Computed values

Task: estimate the MACE-MPA-0 (machine-learned potential) result for Ti3Cu4Si2 (#189).
Answer: formation energy -0.40 eV/atom